- W2Pd12InGa (I4/mmm): PBEsol cell volume per atom 14.8 Å^3/atom
- KVS2O8 (R-3), neutral native oxygen interstitial, supercell size: 36 atoms: HSE06 theoretical energy gap between occupied and unoccupied states 0.937 eV, cell spin magnetic moment 4 μB, maximum atom-resolved spin moment 1.839 μB
- ordered PtS0.75Se1.25, bismuth dopant on a platinum site (site 4 of 4) in a sheet, 8.33% Bi doping: r2SCAN thickness excluding van der Waals radii 2.988 Å, average nearest-neighbor distance at the 6-coordinate dopant site 2.780 Å, relative variation of the area per atom 1.211 %
- HfTiMoSi6 (P2), zirconium dopant on a hafnium site, sublattice concentration 1/4: HSE06 average DOS within approximately ±0.4 eV of the Fermi level 0.221 states/eV per atom
- ordered ZnP0.5Sb0.75As0.75 (P1): HSE06 (remark: doubtful) theoretical bandgap energy 0.37 eV
- TaNi3 (Pm-3n), neutral vacancy on the nickel sublattice, Ni-rich limit, 32-atom supercell: PET-OMat-S (machine-learned potential) E_f 1.41 eV
- ordered Ga0.5Al0.5P0.5As0.5 (Pmm2), neutral antisite aluminum on the phosphorus sublattice, supercell size: 32 atoms: r2SCAN average outward displacement of the defect's nearest neighbors 0.119 Å, maximum host-atom displacement 0.212 Å
- TaNbWSi6 (Fmm2): r²SCAN+D3(BJ)-ATM+SOC (remark: doubtful: it includes the strain energy of another functional's geometry) formation energy -0.41 eV per atom
- BaYAuTe3 (Cmcm): PBEsol cell volume per atom 30.7 Å^3/atom
- ordered Zr1.5Ti1.5Sn (Pm): vdW-DF-cx average DOS within approximately ±0.4 eV of the Fermi level 1.058 states/eV per atom
- Ir2NiO6 (P4_2/mnm), (001) surface, film thickness 9.2 Å: BEEF-vdW (remark: doubtful: it includes the strain energy of another functional's geometry) surface energy 2.19 J/m2
- corundum V2O3 (R-3c), cobalt dopant on a vanadium site, sublattice concentration 1/16: PBEsol average DOS within approximately ±0.4 eV of the Fermi level 0.590 states/eV per atom, spin polarization near EF 19.29 %, cell spin magnetic moment 16.96 μB, maximum atom-resolved spin moment 1.632 μB
- Zn3Se2S (I-4m2): evGW0@r²SCAN theoretical bandgap energy 3.03 eV
- Cu8Ni4In3Sn (I4mm): PET-OMat-S (machine-learned potential) compression modulus 126 GPa
- ZrPd2 (I4/mmm), neutral interstitial carbon atom, Zr-rich limit, 27-atom supercell: HSE06 (remark: doubtful: it includes the strain energy of another functional's geometry) E_f 1.30 eV
- Zr3Ir2RhAl3 (P-62m): MACE-MPA-0 (machine-learned potential) (remark: without LO-TO splitting) ω_max(Γ) 307 1/cm